[DFT-r2SCAN] β-Si3N4 (P63/m), interstitial Pt, net spin 1 μB at charge +1 and 0 μB at charge 0 (remark: such values missed their lab check): relaxation energy in charge state +1, from the equilibrium geometry of charge state 0 = 1.00 eV, relaxation energy in charge state 0, from the equilibrium geometry of charge state +1 = 1.39 eV
[DD-r²SCAN] monoclinic hafnium dioxide (P21/c), H_i-F_O pair, on O bonded to 3 Hf at 2.08 Å on average, magnetization 0 μB per cell at charge 0 and 1 μB per cell at charge -1 (remark: one charge is never the lowest (negative U); such values missed their lab check): relaxation energy in charge state 0, from the equilibrium geometry of charge state -1 = 1.12 eV, S (q = 0, from the q = -1 geometry) = 29, 1D effective phonon energy ħΩ, charge 0, 0/-1 CCD = 33 meV, 1D effective phonon energy ħΩ, charge -1, 0/-1 CCD = 30 meV
[DFT-r2SCAN] elemental silicon (Si), V_Si-Zn_Si pair, spin magnetic moments of 0 and 1 μB in charge states 0 and -1, respectively (remark: it has rearranged away from the named sites; such values missed their lab check): relaxation energy in charge state 0, from the equilibrium geometry of charge state -1 = 0.02 eV, S (q = 0, from the q = -1 geometry) = 0.77, 1D effective phonon energy ħΩ, charge 0, 0/-1 CCD = 27 meV, relaxation energy in charge state -1, from the equilibrium geometry of charge state 0 = 0.02 eV, S (q = -1, from the q = 0 geometry) = 0.72, 1D effective phonon energy ħΩ, charge -1, 0/-1 CCD = 27 meV
[DD-r²SCAN] alpha-quartz silicon(IV) oxide (P3221), Fe_i center, spin state with total moment 3 μB for defect charge +1 and 4 μB for defect charge 0, metastable form of the defect at charge 0 (remark: such values missed their lab check): relaxation energy in charge state +1, from the equilibrium geometry of charge state 0 = 2.95 eV, S (q = +1, from the q = 0 geometry) = 73, 1D effective phonon energy ħΩ, charge +1, +1/0 CCD = 37 meV, 1D effective phonon energy ħΩ, charge 0, +1/0 CCD = 30 meV, spectral width of the emission at T = 0 K (h⁺ capture, initial q = 0) = 0.67 eV
[DD-r²SCAN] 4H-carborundum, vanadium at the Si position, k configuration on the Si sublattice, M(q = +1) = 0 μ_B, M(q = 0) = 1 μ_B (remark: such values missed their lab check): relaxation energy in charge state +1, from the equilibrium geometry of charge state 0 = 0.36 eV, S (q = +1, from the q = 0 geometry) = 4.1, 1D effective phonon energy ħΩ, charge +1, +1/0 CCD = 80 meV, relaxation energy in charge state 0, from the equilibrium geometry of charge state +1 = 0.36 eV, S (q = 0, from the q = +1 geometry) = 4.2, 1D effective phonon energy ħΩ, charge 0, +1/0 CCD = 79 meV